DFT results

| compound | case | lab value | method | remark | result |
|---|---|---|---|---|---|
| anatase TiO2 supercell of 8 formula units with 1 Ti replaced by Dy and 1 H added interstitially | most stable configuration found, fully relaxed cell, P1 symmetry, ideal anatase axes with a ≤ b | - | DFT (PBEsol) | not checked against measurements | a-axis lattice constant 3.764 Å; lattice parameter b 3.795 Å; lattice constant c 10.095 Å; V_cell/Z 36.04 Å3; largest absolute difference between a cell angle and 90° 0.8 ° |
| half-Heusler MgCuSb | - | a = 6.152 Å (cubic fluorite-like) | RPBE | - | cell parameter a 6.316 Å |
| layered hexagonal AlN doped with 8.33 cat% B, held flat | Al44B4N48 SQS supercell, one configuration, coherent with wurtzite (0001) at +3% biaxial strain | - | r2SCAN meta-GGA | not checked against measurements | a-axis lattice constant 3.157 Å; c 4.386 Å |
| wurtzite BeO alloyed with Zn at 16.7% of the cation sites | zero stress, one Be40Zn8O48 special quasirandom structure (SQS) | - | DFT-LDA | not checked against measurements | a-axis lattice constant 2.755 Å; c 4.472 Å |
| wurtzite Al0.67Sc0.33N doped with Ti (6.25% of cation sites), charge-compensated by cation vacancies (2.08% of cation sites) | zero stress, one Al28Sc16Ti3N48 special quasirandom structure (SQS) | - | DFT-LDA | not checked against measurements | a-axis lattice constant 3.313 Å; c 4.690 Å |
| w-AlN with 12.5% of the cation sites occupied by Mg and 12.5% by Hf (dopants in every other c-plane only) | Al36Mg6Hf6N48 supercell, zero stress | - | HSE06 hybrid DFT | not checked against measurements | a-axis lattice constant 3.198 Å; c 5.054 Å |
| zinc-blende-type AlN alloyed with Er at a cation fraction of 8.33% | zero stress, one Al44Er4N48 special quasirandom structure (SQS) | - | DFT (PBEsol) | not checked against measurements | a-axis lattice constant 4.443 Å |
| polar orthorhombic (Pca2_1) HfO2, Y on 3.12% of cation sites, Gd on 3.12% of cation sites, compensating O vacancies on 1.56% of O sites | zero stress, one Hf30YGdO63 special quasirandom structure (SQS) | - | DFT (PBEsol) | not checked against measurements | a-axis lattice constant 5.244 Å; lattice constant b 5.034 Å; c 5.072 Å |